RPBE predicts that AlRu [Pm-3m, cubic] (under equibiaxial tensile strain in the (111) plane, relaxed along the normal) (remark: past the first instability in r2SCAN) has a mean in-plane true stress σ∥ (biaxial ε = 22%) of 31.3 GPa and a mean in-plane true stress σ∥ (biaxial ε = 24%) of 30.5 GPa. dielectric-dependent range-separated hybrid r2SCAN gives an adatom of Al on free-standing monolayer 1T-ZrSe2 (remark: such values missed their lab check) a (2+/+) charge transition level above the VBM of 0.72 eV, a (2+/+) charge transition level below the CBM of 1.10 eV and a vacuum-referenced (+2/+1) charge transition level of -5.77 eV. PBE0-D3(BJ)//ωB97X-D3(BJ) predicts that the reaction CH2FCHF2(g) + e⁻ → CH2FCF2⁺(g) + H(g) + 2e⁻ (parent molecule: 1,1,2-trifluoroethane) has a thermochemical threshold at 0 K of 12.42 eV. transition-state theory on HSE06-D3(BJ)//r2SCAN+rVV10 gives Mo(CO)6 adsorbed on a full inhibitor layer of (dimethylamino)trimethylsilane (bound by SiMe3(NMe2) + H* → SiC3H9* + C2H7N; 2.8 per nm²) on amorphous SiO2 with 4.1 OH/nm² (10 Pa gas pressure, 1.45 nm² cell) (remark: not checked against measurements; one patch of a glass that a learned potential made; the slab has a lower form; with estimated vibrations) a log₁₀ of the equilibrium fractional surface coverage of the undissociated molecule at 250 °C, reactions excluded of -7.4. harmonic transition-state theory on rev-vdW-DF2 predicts that the loss of one H atom from adsorbed Ir(CH2CHCH2)3 to the Ir(111) surface, leaving Ir(CH2CHCH2)2(CH2CCH2)* and H* (remark: this method missed its lab check on barriers) has a log10(k1/s⁻¹), forward step, T = 200 °C of 10.4, a log10(k1/s⁻¹), forward step, T = 300 °C of 10.9, a log10(k1/s⁻¹), forward step, T = 400 °C of 11.3, a log10 of the reverse rate coefficient in s⁻¹ per surface site at 300 °C, for unit coverages of the reacting species of -14.5 and a log10 of the reactive uptake coefficient per gas-surface collision at T = 300 °C of 0.0. rev-vdW-DF2 predicts that scission of surface-bound Zn(C2H5)2Cl into surface-bound Zn(C2H5)Cl and C2H5 on Ru(0001) (remark: a reactant or product has no intact minimum; further bonds break past the saddle) has a breaking Zn-C bond distance at the TS of 2.36 Å, a rigid-slab imaginary frequency at the first-order saddle point, given as a positive number of 72 cm⁻¹, a net Bader charge of the adsorbate at the transition state of -0.39 e and a zero-point energy correction to the forward activation energy of 0.00 eV. DFT-PBEsol gives perovskite SrTiO3 with 1 In for Ti and 1 Ta for Ti in 8 formula units (lowest arrangement found, stress-free, space group P1, pseudocubic axes a ≤ b ≤ c, single domain at 0 K and fixed strain) (remark: the same calculation in r2SCAN+rVV10 missed its lab check; functionals give different space groups; seems to include a switch that may be irreversible; the cell is polar, so this may be a frozen ferroelectric's response; omits the quantum motion that keeps real SrTiO3 non-polar) a secant permittivity along a between ±1 MV/cm of 182, an induced polarization along the a axis at 1 MV/cm for the stiffer field polarity of 9.51 μC/cm2, an ESD at 1 MV/cm along a (stiffer bias polarity) of 3.90 J/cm³, a polarization change ΔP along a under 1 MV/cm applied in the dielectrically softer sense of 22.50 μC/cm2 and an ESD at 1 MV/cm along a (softer bias polarity) of 3.80 J/cm³. rev-vdW-DF2//r2SCAN+rVV10 gives the reaction [C4H9S]* + Hf(OtBu)4 → OtBu* + [C4H9S]Hf(OtBu)3 (Hf(OtBu)4 = tetrakis(tert-butoxo)hafnium) at a full inhibitor layer of butanethiol (bound by BuSH + OH* → C4H9S* + H2O; 3.3 per nm²), less one molecule per cell, on amorphous HfO2 with 6.7 OH/nm² (1.19 nm² periodic slab model) (remark: not checked against measurements; one patch of a glass that a learned potential made) a reaction energy from the separated reactants to the separated products of 1.13 eV.